Crystal	Space group	Theory	Remark	Result
SrLuPt₂Ga₂	P3̄m1	MACE-MPA-0 (machine-learned potential)	-	shear modulus (Hill average) 31.91 GPa; Young's modulus (Hill average) 83.82 GPa; elastic constant C11 145.7 GPa; elastic constant C12 77.52 GPa; elastic constant C13 43.03 GPa; elastic constant C33 90.33 GPa
Ga2Al3P2N3	R3m	PET-MAD-S 1.6 (machine-learned potential)	-	shear modulus (Hill average) 69.30 GPa; Young's modulus (Hill average) 175.4 GPa; elastic constant C11 208.8 GPa; elastic constant C12 60.03 GPa; elastic constant C13 74.54 GPa; elastic constant C33 305.6 GPa
In₄Al₂As₃Sb₃	P3m1	DFT-PBEsol	-	shear modulus (Hill average) 24.51 GPa; Young's modulus (Hill average) 63.36 GPa; elastic constant C11 84.79 GPa; elastic constant C12 35.88 GPa; elastic constant C13 28.14 GPa; elastic constant C33 104.2 GPa
IrZn₂	P6̄2m	PET-MAD-S 1.6 (machine-learned potential)	-	shear modulus (Hill average) 29.65 GPa; Young's modulus (Hill average) 83.41 GPa; elastic constant C11 229.9 GPa; elastic constant C12 160.2 GPa; elastic constant C13 101.3 GPa; elastic constant C33 184.4 GPa
Pd8Ag	I4/mmm	SevenNet-l3i5 (machine-learned potential)	-	shear modulus (Hill average) 46.91 GPa; Young's modulus (Hill average) 128.1 GPa; elastic constant C11 241.6 GPa; elastic constant C12 92.42 GPa; elastic constant C13 141.6 GPa; elastic constant C33 190.2 GPa
Fe₄Pt₅	I4/mmm	EAM (force field)	doubtful: the cell is unstable against strain in DFT	shear modulus (Hill average) 61.59 GPa; Young's modulus (Hill average) 169.0 GPa; elastic constant C11 317.2 GPa; elastic constant C12 129.2 GPa; elastic constant C13 198.1 GPa; elastic constant C33 304.6 GPa
Sn₂Si₅C	Cmm2	DFT-PBEsol	-	shear modulus (Hill average) 44.41 GPa; Young's modulus (Hill average) 113.9 GPa; Poisson's ratio (Hill average) 0.282; Vickers hardness (empirical estimate) 6.705 GPa; longitudinal speed of sound in a polycrystal 6.042 km/s; transverse speed of sound in a polycrystal 3.328 km/s
ordered Mg₀.₂₅Hg₀.₅Zn₀.₂₅Te	R3m	DFT-PBEsol	-	shear modulus (Hill average) 14.55 GPa; Young's modulus (Hill average) 39.09 GPa; elastic constant C11 64.95 GPa; elastic constant C12 32.21 GPa; elastic constant C13 27.76 GPa; elastic constant C33 69.45 GPa